DFT results

A C atom (in a molecule with no bond to the surface; bonded to 3 H and C; one of 3 alike) of intact adsorbed GaEt3 on bare Rh(111) slab (1.01 nm⁻² coverage) was studied in r2SCAN ΔSCF on r2SCAN+rVV10 geometries (remark: not checked against measurements; at best metastable, as a reacted form is lower; a charge-transfer final state, so the main line may lie higher), where its C 1s core-level shift vs. C bonded to 3 H and C in gaseous TEGa (adsorbate-free surface work function added) equals -0.77 eV and its final-state (screening) part of the C 1s shift (relative to C bonded to 3 H and C in gaseous GaEt3, after adding the adsorbate-free surface's work function) equals -2.13 eV.